Relaxed structures from a DFT study of the reaction (O)2BCl* + H2O → (O)2B(OH)* + HCl (co-reactant's ligand exchange; following O-H* + BCl3 → O-BCl2* + HCl and then O-H* + O-BCl2* → (O)2BCl* + HCl; the grafted B is bonded to two O of the surface) on amorphous SiO2 with 4.1 OH per nm²

They can include metastable forms, forms that only their symmetry keeps from distorting, and reference structures, such as a clean host or a free molecule. Many lattices were held, and may come from another functional. Learned potentials proposed many of the starting structures, and made any amorphous part.

A slab (1 B, 2 Cl, 11 H, 60 O and 29 Si atoms), relaxed in r2SCAN+rVV10 with the first 34 atoms held:
103
Lattice="12.0481 0 0 -0.1842 12.0409 0 0 0 25" pbc="T T F"
H 6.495 8.504 6
H 1.397 2.37 6.221
H 5.891 4.253 6.189
H 11.44 11.547 6.235
O 0.269 11.591 6.618
O 0.771 2.226 6.933
O 8.161 3.645 7.092
H 10.633 4.226 7.212
Si 6.606 3.958 7.436
Si 6.571 8.685 7.449
Si 0.771 0.764 7.654
O 7.192 10.182 7.744
H 2.94 4.14 7.884
Si 9.444 3.98 8.027
O 5.941 2.668 8.148
O 7.549 7.546 8.092
O 5.076 8.57 8.086
O 2.237 0.405 8.21
O 6.488 5.182 8.481
O 9.145 0.083 8.704
O 11.695 0.874 8.784
O 9.067 5.368 8.81
O 3.884 10.753 8.875
O 9.703 2.679 8.951
Si 7.654 6.183 8.968
Si 7.948 10.878 9.001
Si 3.326 0.06 9.347
Si 10.2 1.178 9.301
Si 4.285 9.267 9.312
O 8.806 9.659 9.647
O 2.968 8.441 9.835
O 6.863 11.426 10.101
O 5.329 9.28 10.562
O 2.308 11.819 10.685
Si 3.016 4.295 9.328
O 3.018 5.891 9.458
O 4.474 1.162 9.662
Si 5.361 2.515 9.663
O 4.386 3.748 9.992
O 1.809 3.581 10.143
O 7.309 6.436 10.527
Si 2.851 7.019 10.572
O 6.537 2.621 10.794
O 10.33 1.087 10.904
Si 9.201 9.473 11.213
O 1.405 6.783 11.268
O 11.734 3.264 11.534
O 10.683 10.009 11.486
O 4.136 7.028 11.578
Si 1.304 3.308 11.663
O 9.013 7.956 11.712
Si 7.101 11.464 11.717
O 9.046 3.166 11.79
Si 10.465 2.351 11.92
Si 4.961 8.4 11.914
Si 7.611 2.429 11.986
Si 7.66 7.093 11.954
Si 2.002 0.284 12.135
O 7.927 0.851 12.086
O 8.181 10.35 12.097
O 1.96 1.917 12.217
O 0.321 11.801 12.349
O 6.411 7.997 12.498
O 1.707 4.57 12.626
Si 1.169 6.111 12.736
Si 11.423 10.585 12.799
O 5.869 11.273 12.756
O 3.969 9.251 12.863
O 7.952 6.009 13.107
O 11.704 6.126 13.321
O 0.231 9.329 13.341
O 2.738 11.614 13.27
O 10.749 1.821 13.406
O 7.1 2.778 13.502
O 1.951 7.169 13.707
O 10.392 11.242 13.885
Si 3.338 10.265 13.959
Si 1.133 8.435 14.357
Si 5.953 11.212 14.409
Si 10.349 0.702 14.501
Si 8.238 6.224 14.691
Si 7.398 1.817 14.769
O 8.82 1.102 14.889
Si 11.258 6.453 14.88
O 9.704 6.876 14.876
O 2.25 9.483 14.882
O 4.526 10.701 14.95
O 6.275 0.694 14.957
H 7.148 9.369 14.972
O 7.174 10.338 14.971
O 7.159 7.272 15.318
O 8.192 4.766 15.374
O 0.094 7.744 15.39
O 11.584 5.175 15.793
O 11.209 0.875 15.853
H 11.902 0.244 16.054
O 7.14 2.793 16.136
H 6.706 6.966 16.116
H 10.909 4.717 16.315
B 7.864 4.17 16.567
H 6.694 2.36 16.877
Cl 9.32 3.664 17.59
Cl 6.585 5.03 17.6

A slab (1 B, 2 Cl, 11 H, 60 O and 29 Si atoms), relaxed in r2SCAN+rVV10 with the first 34 atoms held:
103
Lattice="12.0481 0 0 -0.1842 12.0409 0 0 0 25" pbc="T T F"
H 6.495 8.504 6
H 1.397 2.37 6.221
H 5.891 4.253 6.189
H 11.44 11.547 6.236
O 0.269 11.59 6.618
O 0.771 2.226 6.933
O 8.161 3.645 7.092
H 10.634 4.226 7.212
Si 6.606 3.958 7.436
Si 6.571 8.685 7.449
Si 0.771 0.764 7.654
O 7.192 10.182 7.744
H 2.94 4.14 7.884
Si 9.444 3.98 8.027
O 5.941 2.668 8.148
O 7.549 7.546 8.092
O 5.076 8.57 8.086
O 2.237 0.405 8.21
O 6.488 5.182 8.481
O 9.145 0.083 8.704
O 11.695 0.874 8.784
O 9.067 5.368 8.81
O 3.884 10.753 8.875
O 9.703 2.679 8.951
Si 7.654 6.183 8.968
Si 7.948 10.878 9
Si 3.326 0.06 9.346
Si 10.2 1.178 9.301
Si 4.285 9.267 9.312
O 8.806 9.659 9.647
O 2.968 8.441 9.835
O 6.863 11.426 10.101
O 5.329 9.28 10.562
O 2.308 11.819 10.685
Si 3.01 4.292 9.331
O 2.985 5.887 9.474
O 4.471 1.166 9.661
Si 5.366 2.518 9.671
O 4.385 3.752 9.989
O 1.806 3.572 10.147
O 7.322 6.416 10.538
Si 2.842 7.024 10.581
O 6.531 2.625 10.812
O 10.356 1.092 10.903
Si 9.203 9.471 11.212
O 1.401 6.803 11.304
O 10.697 9.98 11.485
O 11.733 3.278 11.562
O 4.13 7.029 11.581
Si 1.303 3.306 11.667
O 9.004 7.958 11.713
Si 7.114 11.49 11.704
O 9.051 3.18 11.769
Si 10.457 2.357 11.92
Si 4.958 8.404 11.911
O 7.969 0.863 12.041
Si 7.616 2.437 12.009
Si 7.653 7.088 11.963
Si 2.018 0.282 12.145
O 8.188 10.362 12.1
O 1.954 1.915 12.224
O 0.344 11.777 12.375
O 6.406 8.002 12.486
O 1.71 4.574 12.63
O 5.869 11.321 12.723
Si 1.194 6.117 12.767
O 3.965 9.261 12.848
Si 11.434 10.565 12.799
O 7.937 6.064 13.179
O 2.782 11.634 13.269
O 10.726 1.822 13.413
O 11.729 6.111 13.392
O 0.239 9.305 13.354
O 7.152 2.773 13.523
O 1.972 7.175 13.737
O 10.354 11.205 13.846
Si 3.386 10.288 13.959
Si 1.191 8.47 14.372
Si 5.969 11.29 14.376
Si 10.321 0.667 14.476
H 8.053 10.471 14.538
Si 8.224 6.513 14.725
O 9.71 7.205 14.749
O 8.774 0.957 14.833
Si 11.205 6.654 14.842
O 6.246 0.743 14.94
Si 7.407 1.864 14.875
O 2.295 9.516 14.887
O 7.16 10.284 14.854
O 4.595 10.678 14.937
H 7.068 8.437 15.114
O 7.123 7.493 15.342
O 0.159 7.789 15.437
O 8.293 5.169 15.644
O 11.29 0.692 15.762
O 11.132 5.403 15.917
H 7.508 3.727 16.048
Cl 1.566 4.31 16.005
H 9.116 5.073 16.141
O 7.33 2.776 16.182
H 11.245 1.424 16.386
B 11.939 4.484 16.455
Cl 11.238 3.408 17.669

A slab (1 B, 1 Cl, 10 H, 60 O and 29 Si atoms), relaxed in r2SCAN+rVV10 with the first 34 atoms held:
101
Lattice="12.0481 0 0 -0.1842 12.0409 0 0 0 25" pbc="T T F"
H 6.495 8.504 6
H 1.397 2.37 6.221
H 5.891 4.253 6.189
H 11.44 11.547 6.236
O 0.269 11.59 6.618
O 0.771 2.226 6.933
O 8.161 3.645 7.092
H 10.634 4.226 7.212
Si 6.606 3.958 7.436
Si 6.571 8.685 7.449
Si 0.771 0.764 7.654
O 7.192 10.182 7.744
H 2.94 4.14 7.884
Si 9.444 3.98 8.027
O 5.941 2.668 8.148
O 7.549 7.546 8.092
O 5.076 8.57 8.086
O 2.237 0.405 8.21
O 6.488 5.182 8.481
O 9.145 0.083 8.704
O 11.695 0.874 8.784
O 9.067 5.368 8.81
O 3.884 10.753 8.875
O 9.703 2.679 8.951
Si 7.654 6.183 8.968
Si 7.948 10.878 9
Si 3.326 0.06 9.346
Si 10.2 1.178 9.301
Si 4.285 9.267 9.312
O 8.806 9.659 9.647
O 2.968 8.441 9.835
O 6.863 11.426 10.101
O 5.329 9.28 10.562
O 2.308 11.819 10.685
Si 3.019 4.298 9.33
O 3.022 5.895 9.456
O 4.471 1.163 9.659
Si 5.366 2.514 9.668
O 4.386 3.746 9.991
O 1.808 3.608 10.161
O 7.315 6.411 10.537
Si 2.854 7.02 10.572
O 6.538 2.613 10.797
O 10.348 1.089 10.903
Si 9.194 9.471 11.215
O 1.409 6.79 11.274
O 11.728 3.275 11.544
O 10.677 10.004 11.5
O 4.134 7.03 11.582
Si 1.295 3.323 11.674
O 8.999 7.953 11.703
Si 7.106 11.488 11.706
O 9.046 3.177 11.767
Si 10.454 2.358 11.917
Si 4.96 8.403 11.914
Si 7.612 2.433 12.002
Si 7.653 7.078 11.962
Si 2.012 0.294 12.138
O 7.962 0.857 12.056
O 8.174 10.353 12.106
O 1.957 1.928 12.217
O 0.33 11.81 12.375
O 6.406 7.988 12.498
O 1.671 4.587 12.655
Si 1.171 6.14 12.747
O 5.86 11.307 12.719
O 3.965 9.262 12.849
Si 11.413 10.603 12.808
O 7.948 6.039 13.169
O 11.697 6.193 13.331
O 2.766 11.638 13.269
O 10.727 1.835 13.41
O 0.231 9.352 13.36
O 7.121 2.79 13.5
O 1.956 7.2 13.712
O 10.348 11.253 13.871
Si 3.379 10.292 13.954
Si 1.176 8.487 14.362
Si 5.965 11.274 14.373
Si 10.291 0.724 14.503
H 8.015 10.361 14.465
O 9.681 7.363 14.627
Si 8.3 6.49 14.697
Si 11.154 6.721 14.784
O 6.24 0.732 14.919
O 8.758 1.06 14.864
Si 7.35 1.899 14.868
O 2.285 9.528 14.885
O 7.138 10.252 14.857
O 4.581 10.684 14.938
H 7.003 8.238 15.256
O 7.131 7.293 15.436
O 0.138 7.809 15.415
O 8.653 5.152 15.596
O 11.019 5.452 15.797
H 12.008 0.459 15.94
O 11.144 0.868 15.862
O 7.112 2.822 16.148
H 7.494 3.709 16.153
B 9.866 4.844 16.17
Cl 9.934 3.629 17.422

A slab (1 B, 1 Cl, 10 H, 60 O and 29 Si atoms), relaxed in r2SCAN+rVV10 with the first 34 atoms held:
101
Lattice="12.0481 0 0 -0.1842 12.0409 0 0 0 25" pbc="T T F"
H 6.495 8.504 6
H 1.397 2.37 6.221
H 5.891 4.253 6.189
H 11.44 11.547 6.236
O 0.269 11.59 6.618
O 0.771 2.226 6.933
O 8.161 3.645 7.092
H 10.634 4.226 7.212
Si 6.606 3.958 7.436
Si 6.571 8.685 7.449
Si 0.771 0.764 7.654
O 7.192 10.182 7.744
H 2.94 4.14 7.884
Si 9.444 3.98 8.027
O 5.941 2.668 8.148
O 7.549 7.546 8.092
O 5.076 8.57 8.086
O 2.237 0.405 8.21
O 6.488 5.182 8.481
O 9.145 0.083 8.704
O 11.695 0.874 8.784
O 9.067 5.368 8.81
O 3.884 10.753 8.875
O 9.703 2.679 8.951
Si 7.654 6.183 8.968
Si 7.948 10.878 9
Si 3.326 0.06 9.346
Si 10.2 1.178 9.301
Si 4.285 9.267 9.312
O 8.806 9.659 9.647
O 2.968 8.441 9.835
O 6.863 11.426 10.101
O 5.329 9.28 10.562
O 2.308 11.819 10.685
Si 3.019 4.302 9.332
O 3.033 5.898 9.465
O 4.473 1.161 9.657
Si 5.364 2.512 9.666
O 4.384 3.743 9.993
O 1.804 3.622 10.165
O 7.299 6.451 10.515
Si 2.859 7.025 10.578
O 6.533 2.61 10.798
O 10.337 1.088 10.903
Si 9.181 9.467 11.217
O 1.409 6.8 11.272
O 11.72 3.275 11.538
O 10.665 10.003 11.476
O 4.131 7.04 11.597
Si 1.287 3.328 11.674
O 9 7.954 11.737
Si 7.092 11.498 11.707
O 9.042 3.18 11.754
Si 10.448 2.359 11.914
Si 4.977 8.403 11.929
Si 7.61 2.442 12
Si 7.663 7.056 11.957
Si 1.994 0.299 12.131
O 7.957 0.864 12.08
O 8.142 10.34 12.104
O 1.954 1.936 12.214
O 0.299 11.839 12.331
O 6.414 7.942 12.524
O 1.64 4.595 12.663
Si 1.142 6.151 12.738
O 5.834 11.345 12.707
Si 11.399 10.624 12.774
O 4.004 9.266 12.884
O 7.992 5.875 13.008
O 11.654 6.217 13.29
O 0.244 9.391 13.322
O 2.728 11.62 13.256
O 10.714 1.843 13.412
O 7.127 2.831 13.498
O 1.905 7.199 13.732
O 10.294 11.251 13.801
Si 3.372 10.302 13.966
H 7.85 10.176 14.224
Si 1.14 8.515 14.35
Si 5.946 11.344 14.367
Si 10.296 0.694 14.478
Si 8.48 5.824 14.546
Si 11.167 6.665 14.793
O 9.585 7.018 14.762
O 6.226 0.819 14.898
O 8.793 1.117 14.921
Si 7.385 1.936 14.854
O 9.329 4.44 14.893
O 2.282 9.513 14.885
O 7.167 10.417 14.859
O 4.552 10.777 14.941
O 0.041 7.866 15.372
O 7.269 5.943 15.593
O 11.316 0.646 15.726
B 10.334 4.454 15.805
O 11.328 5.362 15.794
H 6.884 5.096 15.863
O 7.198 2.947 16.111
H 11.31 1.384 16.343
H 7.916 2.945 16.755
Cl 10.296 3.307 17.178

A slab (1 B, 1 Cl, 10 H, 60 O and 29 Si atoms), relaxed in r2SCAN+rVV10 with the first 34 atoms held:
101
Lattice="12.0481 0 0 -0.1842 12.0409 0 0 0 25" pbc="T T F"
H 6.495 8.504 6
H 1.397 2.37 6.221
H 5.891 4.253 6.189
H 11.44 11.547 6.236
O 0.269 11.59 6.618
O 0.771 2.226 6.933
O 8.161 3.645 7.092
H 10.634 4.226 7.212
Si 6.606 3.958 7.436
Si 6.571 8.685 7.449
Si 0.771 0.764 7.654
O 7.192 10.182 7.744
H 2.94 4.14 7.884
Si 9.444 3.98 8.027
O 5.941 2.668 8.148
O 7.549 7.546 8.092
O 5.076 8.57 8.086
O 2.237 0.405 8.21
O 6.488 5.182 8.481
O 9.145 0.083 8.704
O 11.695 0.874 8.784
O 9.067 5.368 8.81
O 3.884 10.753 8.875
O 9.703 2.679 8.951
Si 7.654 6.183 8.968
Si 7.948 10.878 9
Si 3.326 0.06 9.346
Si 10.2 1.178 9.301
Si 4.285 9.267 9.312
O 8.806 9.659 9.647
O 2.968 8.441 9.835
O 6.863 11.426 10.101
O 5.329 9.28 10.562
O 2.308 11.819 10.685
Si 3.019 4.299 9.329
O 3.028 5.897 9.452
O 4.472 1.162 9.658
Si 5.364 2.513 9.667
O 4.384 3.745 9.992
O 1.806 3.614 10.16
O 7.314 6.41 10.537
Si 2.857 7.019 10.569
O 6.534 2.614 10.797
O 10.344 1.09 10.904
Si 9.196 9.472 11.215
O 1.409 6.788 11.265
O 11.725 3.277 11.538
O 10.679 10.001 11.506
O 4.135 7.029 11.581
Si 1.292 3.322 11.672
O 8.997 7.954 11.704
Si 7.106 11.486 11.706
O 9.04 3.182 11.758
Si 10.45 2.364 11.912
Si 4.959 8.404 11.914
Si 7.609 2.435 12
Si 7.652 7.08 11.959
Si 2.009 0.292 12.141
O 7.956 0.858 12.06
O 8.174 10.353 12.104
O 1.954 1.928 12.212
O 0.327 11.808 12.371
O 6.404 7.986 12.501
O 1.664 4.587 12.655
Si 1.168 6.141 12.738
O 5.86 11.302 12.719
O 3.964 9.26 12.85
Si 11.41 10.607 12.817
O 7.948 6.037 13.166
O 11.689 6.196 13.314
O 2.767 11.633 13.265
O 10.712 1.854 13.411
O 0.22 9.353 13.375
O 7.121 2.796 13.499
O 1.948 7.199 13.707
O 10.331 11.26 13.862
Si 3.376 10.29 13.957
Si 1.174 8.488 14.366
Si 5.964 11.269 14.372
Si 10.295 0.724 14.495
H 8.025 10.381 14.505
O 9.681 7.351 14.638
Si 8.301 6.479 14.693
Si 11.159 6.717 14.772
O 6.237 0.73 14.913
O 8.759 1.066 14.87
Si 7.346 1.896 14.861
O 2.291 9.516 14.888
O 7.138 10.251 14.864
O 4.582 10.678 14.938
H 6.989 8.208 15.269
O 7.132 7.265 15.449
O 0.141 7.792 15.417
O 8.66 5.129 15.583
O 11.259 0.763 15.785
O 11.03 5.425 15.767
O 7.106 2.818 16.145
H 7.458 3.717 16.126
B 9.881 4.806 16.11
H 11.179 1.516 16.38
Cl 9.974 3.519 17.316

A slab (1 B, 1 Cl, 10 H, 60 O and 29 Si atoms), relaxed in r2SCAN+rVV10 with the first 34 atoms held:
101
Lattice="12.0481 0 0 -0.1842 12.0409 0 0 0 25" pbc="T T F"
H 6.495 8.504 6
H 1.397 2.37 6.221
H 5.891 4.253 6.189
H 11.44 11.547 6.236
O 0.269 11.59 6.618
O 0.771 2.226 6.933
O 8.161 3.645 7.092
H 10.634 4.226 7.212
Si 6.606 3.958 7.436
Si 6.571 8.685 7.449
Si 0.771 0.764 7.654
O 7.192 10.182 7.744
H 2.94 4.14 7.884
Si 9.444 3.98 8.027
O 5.941 2.668 8.148
O 7.549 7.546 8.092
O 5.076 8.57 8.086
O 2.237 0.405 8.21
O 6.488 5.182 8.481
O 9.145 0.083 8.704
O 11.695 0.874 8.784
O 9.067 5.368 8.81
O 3.884 10.753 8.875
O 9.703 2.679 8.951
Si 7.654 6.183 8.968
Si 7.948 10.878 9
Si 3.326 0.06 9.346
Si 10.2 1.178 9.301
Si 4.285 9.267 9.312
O 8.806 9.659 9.647
O 2.968 8.441 9.835
O 6.863 11.426 10.101
O 5.329 9.28 10.562
O 2.308 11.819 10.685
Si 3.018 4.298 9.329
O 3.026 5.895 9.452
O 4.472 1.162 9.658
Si 5.364 2.513 9.666
O 4.385 3.746 9.991
O 1.806 3.611 10.16
O 7.314 6.41 10.537
Si 2.856 7.019 10.568
O 6.535 2.613 10.795
O 10.344 1.091 10.904
Si 9.196 9.472 11.215
O 1.408 6.788 11.265
O 11.725 3.278 11.54
O 10.679 10.001 11.507
O 4.134 7.029 11.58
Si 1.293 3.321 11.673
O 8.997 7.954 11.704
Si 7.105 11.487 11.706
O 9.04 3.182 11.76
Si 10.45 2.364 11.912
Si 4.958 8.403 11.914
Si 7.609 2.435 11.999
Si 7.652 7.08 11.96
Si 2.009 0.291 12.141
O 7.957 0.859 12.06
O 8.173 10.353 12.104
O 1.953 1.926 12.214
O 0.327 11.806 12.373
O 6.404 7.985 12.5
O 1.667 4.586 12.654
Si 1.17 6.14 12.738
O 5.859 11.302 12.718
Si 11.408 10.606 12.818
O 3.965 9.259 12.85
O 7.948 6.038 13.167
O 11.691 6.192 13.316
O 2.768 11.632 13.265
O 10.712 1.853 13.411
O 0.216 9.352 13.38
O 7.118 2.797 13.497
O 1.949 7.2 13.706
O 10.326 11.261 13.86
Si 3.376 10.289 13.957
Si 1.174 8.487 14.368
Si 5.963 11.269 14.371
Si 10.291 0.724 14.495
H 8.021 10.375 14.485
O 9.684 7.35 14.638
Si 8.302 6.482 14.694
Si 11.16 6.714 14.774
O 6.235 0.73 14.911
O 8.756 1.071 14.87
Si 7.342 1.899 14.859
O 2.29 9.515 14.888
O 7.139 10.253 14.86
O 4.583 10.678 14.938
H 6.994 8.215 15.268
O 7.135 7.272 15.448
O 0.144 7.788 15.42
O 8.657 5.131 15.583
O 11.256 0.759 15.784
O 11.028 5.421 15.768
O 7.097 2.822 16.141
H 7.449 3.72 16.124
B 9.878 4.801 16.107
H 11.18 1.513 16.378
Cl 9.969 3.506 17.304

A slab (1 B, 1 Cl, 12 H, 61 O and 29 Si atoms), relaxed in r2SCAN+rVV10 with the first 34 atoms held:
104
Lattice="12.0481 0 0 -0.1842 12.0409 0 0 0 25" pbc="T T F"
H 6.495 8.504 6
H 1.397 2.37 6.221
H 5.891 4.253 6.189
H 11.44 11.547 6.236
O 0.269 11.59 6.618
O 0.771 2.226 6.933
O 8.161 3.645 7.092
H 10.634 4.226 7.212
Si 6.606 3.958 7.436
Si 6.571 8.685 7.449
Si 0.771 0.764 7.654
O 7.192 10.182 7.744
H 2.94 4.14 7.884
Si 9.444 3.98 8.027
O 5.941 2.668 8.148
O 7.549 7.546 8.092
O 5.076 8.57 8.086
O 2.237 0.405 8.21
O 6.488 5.182 8.481
O 9.145 0.083 8.704
O 11.695 0.874 8.784
O 9.067 5.368 8.81
O 3.884 10.753 8.875
O 9.703 2.679 8.951
Si 7.654 6.183 8.968
Si 7.948 10.878 9
Si 3.326 0.06 9.346
Si 10.2 1.178 9.301
Si 4.285 9.267 9.312
O 8.806 9.659 9.647
O 2.968 8.441 9.835
O 6.863 11.426 10.101
O 5.329 9.28 10.562
O 2.308 11.819 10.685
Si 3.008 4.309 9.336
O 3.013 5.903 9.473
O 4.469 1.164 9.657
Si 5.357 2.516 9.664
O 4.376 3.747 9.988
O 1.796 3.637 10.183
O 7.31 6.452 10.517
Si 2.859 7.03 10.592
O 6.521 2.611 10.802
O 10.34 1.085 10.895
Si 9.177 9.47 11.219
O 1.422 6.812 11.314
O 10.652 10.037 11.48
O 11.718 3.276 11.567
O 4.144 7.038 11.593
O 9.035 3.183 11.727
Si 1.284 3.345 11.695
O 9.016 7.955 11.734
Si 7.093 11.498 11.709
Si 10.435 2.362 11.893
Si 4.999 8.394 11.929
Si 7.609 2.443 11.991
Si 7.696 7.032 11.969
Si 2.001 0.313 12.127
O 7.963 0.865 12.068
O 8.132 10.334 12.107
O 1.962 1.951 12.226
O 0.3 11.868 12.336
O 6.436 7.929 12.528
O 1.631 4.607 12.694
O 5.834 11.365 12.716
Si 1.143 6.172 12.784
Si 11.433 10.62 12.763
O 4.029 9.265 12.886
O 8.051 5.846 12.993
O 0.325 9.396 13.234
O 2.745 11.634 13.243
O 10.664 1.767 13.362
O 11.671 6.267 13.353
O 7.143 2.826 13.496
O 1.928 7.204 13.783
O 10.372 11.204 13.876
Si 3.387 10.313 13.95
Si 1.158 8.545 14.34
H 7.591 9.871 14.305
Si 10.228 0.658 14.433
Si 5.939 11.384 14.375
Si 8.619 5.718 14.516
O 9.613 4.417 14.714
O 9.575 7.041 14.749
O 6.186 0.857 14.919
O 8.743 1.046 14.906
Si 7.377 1.941 14.859
Si 11.163 6.747 14.86
O 2.292 9.548 14.879
O 7.214 10.54 14.884
O 4.553 10.792 14.937
O 11.825 3.397 15.169
H 11.695 2.417 15.393
O 0.014 8.007 15.361
H 0.582 3.715 15.603
O 7.409 5.713 15.571
O 11.236 0.942 15.716
B 10.657 4.363 15.668
H 7.091 4.836 15.838
O 11.371 5.547 15.927
O 7.278 2.94 16.123
H 10.808 1.055 16.575
H 8.099 3.069 16.637
Cl 10.08 3.539 17.315

A slab (1 B, 1 Cl, 12 H, 61 O and 29 Si atoms), relaxed in r2SCAN+rVV10 with the first 34 atoms held:
104
Lattice="12.0481 0 0 -0.1842 12.0409 0 0 0 25" pbc="T T F"
H 6.495 8.504 6
H 1.397 2.37 6.221
H 5.891 4.253 6.189
H 11.44 11.547 6.236
O 0.269 11.59 6.618
O 0.771 2.226 6.933
O 8.161 3.645 7.092
H 10.634 4.226 7.212
Si 6.606 3.958 7.436
Si 6.571 8.685 7.449
Si 0.771 0.764 7.654
O 7.192 10.182 7.744
H 2.94 4.14 7.884
Si 9.444 3.98 8.027
O 5.941 2.668 8.148
O 7.549 7.546 8.092
O 5.076 8.57 8.086
O 2.237 0.405 8.21
O 6.488 5.182 8.481
O 9.145 0.083 8.704
O 11.695 0.874 8.784
O 9.067 5.368 8.81
O 3.884 10.753 8.875
O 9.703 2.679 8.951
Si 7.654 6.183 8.968
Si 7.948 10.878 9
Si 3.326 0.06 9.346
Si 10.2 1.178 9.301
Si 4.285 9.267 9.312
O 8.806 9.659 9.647
O 2.968 8.441 9.835
O 6.863 11.426 10.101
O 5.329 9.28 10.562
O 2.308 11.819 10.685
Si 3.01 4.304 9.33
O 3.028 5.901 9.455
O 4.475 1.162 9.657
Si 5.359 2.518 9.663
O 4.374 3.744 9.989
O 1.794 3.63 10.166
O 7.306 6.456 10.514
Si 2.865 7.023 10.575
O 6.535 2.64 10.787
O 10.333 1.085 10.904
Si 9.181 9.471 11.218
O 1.421 6.797 11.277
O 10.667 10.01 11.466
O 11.721 3.263 11.554
O 4.143 7.033 11.585
Si 1.287 3.327 11.678
O 9.001 7.96 11.743
Si 7.089 11.5 11.707
O 9.048 3.174 11.781
Si 10.451 2.345 11.928
Si 4.984 8.396 11.927
Si 7.601 2.456 11.993
Si 7.672 7.049 11.964
Si 2 0.3 12.131
O 7.934 0.878 12.053
O 8.154 10.357 12.108
O 1.965 1.937 12.212
O 0.303 11.843 12.328
O 6.419 7.938 12.526
O 1.634 4.593 12.67
Si 1.143 6.152 12.741
O 5.838 11.336 12.716
Si 11.425 10.608 12.759
O 4.001 9.257 12.876
O 8.003 5.858 12.997
O 11.653 6.245 13.274
O 0.286 9.375 13.27
O 2.734 11.618 13.254
O 10.74 1.8 13.417
O 7.087 2.841 13.486
O 1.913 7.183 13.749
O 10.342 11.205 13.832
Si 3.37 10.292 13.959
H 7.829 10.157 14.245
Si 1.145 8.509 14.339
Si 10.244 0.652 14.448
Si 5.934 11.338 14.376
Si 8.538 5.731 14.519
O 8.705 1.027 14.762
Si 7.347 1.914 14.813
O 9.461 4.377 14.761
Si 11.165 6.677 14.787
O 9.577 6.984 14.759
O 6.166 0.821 14.902
O 2.278 9.511 14.882
O 7.162 10.43 14.885
O 4.545 10.755 14.943
O 0.019 7.903 15.353
O 7.342 5.734 15.587
B 10.49 4.351 15.664
O 11.383 5.383 15.77
O 11.062 0.702 15.851
H 7.1 4.849 15.908
O 7.288 2.919 16.087
H 11.048 1.614 16.199
O 10.638 3.291 16.529
H 7.621 2.533 16.911
H 9.64 0.458 17.244
H 11.335 3.498 17.165
Cl 8.731 0.671 18.146

A slab (1 B, 1 Cl, 12 H, 61 O and 29 Si atoms), relaxed in r2SCAN+rVV10 with the first 34 atoms held:
104
Lattice="12.0481 0 0 -0.1842 12.0409 0 0 0 25" pbc="T T F"
H 6.495 8.504 6
H 1.397 2.37 6.221
H 5.891 4.253 6.189
H 11.44 11.547 6.236
O 0.269 11.59 6.618
O 0.771 2.226 6.933
O 8.161 3.645 7.092
H 10.634 4.226 7.212
Si 6.606 3.958 7.436
Si 6.571 8.685 7.449
Si 0.771 0.764 7.654
O 7.192 10.182 7.744
H 2.94 4.14 7.884
Si 9.444 3.98 8.027
O 5.941 2.668 8.148
O 7.549 7.546 8.092
O 5.076 8.57 8.086
O 2.237 0.405 8.21
O 6.488 5.182 8.481
O 9.145 0.083 8.704
O 11.695 0.874 8.784
O 9.067 5.368 8.81
O 3.884 10.753 8.875
O 9.703 2.679 8.951
Si 7.654 6.183 8.968
Si 7.948 10.878 9
Si 3.326 0.06 9.346
Si 10.2 1.178 9.301
Si 4.285 9.267 9.312
O 8.806 9.659 9.647
O 2.968 8.441 9.835
O 6.863 11.426 10.101
O 5.329 9.28 10.562
O 2.308 11.819 10.685
Si 3.022 4.322 9.334
O 3.068 5.916 9.456
O 4.474 1.159 9.657
Si 5.362 2.511 9.665
O 4.37 3.731 9.995
O 1.791 3.702 10.202
O 7.308 6.458 10.515
Si 2.882 7.027 10.586
O 6.532 2.62 10.793
O 10.346 1.074 10.9
Si 9.189 9.467 11.214
O 1.444 6.768 11.293
O 10.675 10.019 11.441
O 11.716 3.261 11.595
O 4.15 7.046 11.605
Si 1.284 3.353 11.696
O 9.02 7.955 11.73
Si 7.102 11.496 11.71
O 9.046 3.167 11.76
Si 10.435 2.334 11.909
Si 5.001 8.407 11.937
Si 7.603 2.441 11.998
Si 7.693 7.042 11.967
Si 2.006 0.316 12.127
O 7.969 0.868 12.051
O 8.15 10.339 12.102
O 1.969 1.962 12.214
O 0.301 11.879 12.318
O 6.441 7.946 12.526
Si 11.442 10.618 12.729
O 5.852 11.365 12.726
O 1.574 4.596 12.757
Si 1.135 6.196 12.779
O 4.028 9.28 12.887
O 8.036 5.856 12.993
O 0.354 9.409 13.2
O 2.749 11.648 13.245
O 11.659 6.302 13.327
O 10.726 1.76 13.403
O 7.117 2.821 13.492
O 1.925 7.222 13.77
O 10.348 11.183 13.803
Si 3.392 10.328 13.958
H 11.49 2.775 14.284
Si 1.159 8.569 14.333
H 7.661 9.93 14.276
Si 5.955 11.383 14.389
Si 10.258 0.595 14.487
H 0.487 3.983 14.482
Si 8.618 5.732 14.512
O 9.625 4.442 14.664
O 9.565 7.064 14.741
O 8.758 1.054 14.832
Si 11.153 6.779 14.846
O 6.204 0.854 14.935
Si 7.393 1.938 14.854
O 11.855 3.452 14.932
O 2.295 9.561 14.88
O 7.216 10.519 14.893
O 4.561 10.799 14.942
O 0.001 8.041 15.338
B 10.723 4.362 15.573
O 7.422 5.709 15.58
O 11.223 0.66 15.767
H 7.127 4.827 15.859
O 11.397 5.556 15.873
O 7.34 2.941 16.117
H 11.056 1.352 16.425
H 8.174 3.037 16.615
Cl 10.255 3.406 17.156
